Task: estimate the HSE06 hybrid DFT result for N on O's site in monoclinic HfO2 [P21/c] (charge 0, spin 1/2, on the O site with 3 Hf at a mean 2.08 Å, about C1 symmetry) (remark: this charge is never the stable one).
Answer: integrated spin density summed over all Hf sites 0.00 electrons, integrated spin density summed over all N sites 0.85 electrons and integrated spin density summed over all O sites 0.15 electrons